According to r2SCAN+SOC, a (11-20) slab of BiCuBa (P-6m2) (11.6-Å-thick slab) (remark: doubtful: the gap is so narrow that the bands may be crossed or inverted) has a computed lowest direct bandgap of 0.138 eV.
At the DFT (r2SCAN) level, a slab model of the (11-20) surface of LaSr2Te3 (~9 Å thick ({110} of the parent cubic lattice), outermost Sr replaced by Pb) shows a computed lowest direct bandgap of 0.207 eV.
According to optPBE-vdW, a (100) slab of Na2CrO4 (sodium chromate(VI)) (I-42m) (5.5-Å-thick slab) has a computed lowest direct bandgap of 3.151 eV.
At the HISS+SOC level, HgCdMg2Se4 (Cm) shows a computed lowest direct bandgap of 2.119 eV.
At the TM level, a (11-20) slab of Rb4SeTe (R-3m) (5.8-Å-thick slab) shows a computed lowest direct bandgap of 1.750 eV.
According to DFT (r2SCAN), the (010) surface of Rb2CuTaSe4 (Fddd) (17.3 Å film) has a computed lowest direct bandgap of 1.725 eV.
According to r2SCAN+D3(BJ)+SOC, InHg2RbTe4 (I222) has a computed lowest direct bandgap of 1.464 eV.
At the hybrid DFT (HSE06) level, a (100) slab of Si7C (I-42m) (7.8-Å-thick slab) shows a computed lowest direct bandgap of 0.210 eV.
According to BLYP, a (001) slab of TiHfS4 (P21) (12.2-Å-thick slab) has a computed lowest direct bandgap of 0.712 eV.
According to HSEsol, CsGeSbBr6 (P312) has a computed lowest direct bandgap of 3.466 eV.
At the DFT (PBEsol) level, a (11-20) slab of AlSrSiH (P3m1) (12.6-Å-thick slab) shows a computed lowest direct bandgap of 0.976 eV.
At the DFT (PBEsol) level, a (11-20) slab of BiSrO3 (R-3) (6.1-Å-thick slab) shows a computed lowest direct bandgap of 1.006 eV.
According to HSEsol, Cd3HgS4 (Pmn21) has a computed lowest direct bandgap of 1.591 eV.
According to DFT (r2SCAN), a (11-20) slab of Mg5CaP4 (P-3m1) (8.4-Å-thick slab) has a computed lowest direct bandgap of 1.778 eV.
According to hybrid DFT (HSE06), a (010) slab of R-diniobium pentoxide (7.6-Å-thick slab) has a computed lowest direct bandgap of 4.519 eV. Experiment gives bulk Nb2O5 (orthorhombic, Pbam) a band gap of 3.5 eV.
According to r2SCAN+D3(BJ)-ATM, a (11-20) slab of LuKO2 (P63/mmc) (6.7-Å-thick slab) has a computed lowest direct bandgap of 2.438 eV.